Computed values

* nonpolar o-phase (Pbcn) Hf<sub>0.5</sub>Zr<sub>0.5</sub>O<sub>2</sub> (101) film with 8 layers of metal ions and vacuum on both sides, indexing cell: 4.9 × 5.7 × 5.2 Å, cation order: alternating Hf/Zr planes, adsorbates: none: r²SCAN+rVV10 (remark: not checked against measurements; it may have no barrier to the lower form; only metastable) average nearest-neighbour bond length in cation plane 7 starting from the higher-vacuum-level face 2.133 Å, average nearest-neighbour bond length in cation plane 8 starting from the higher-vacuum-level face 2.082 Å
* free-standing (100) slab of tetragonal (P42/nmc) ZrO<sub>2</sub> with 8 cation layers, orientation given for a 3.6 × 3.6 × 5.2 Å bulk cell, each surface carrying 3 adsorbed HF per 37 Å²: r²SCAN+rVV10 (remark: not checked against measurements; it may have no barrier to the lower form; sensitive to the arrangement of H; only metastable) average nearest-neighbour bond length in cation plane 7 starting from the higher-vacuum-level face 2.132 Å, average nearest-neighbour bond length in cation plane 8 starting from the higher-vacuum-level face 2.097 Å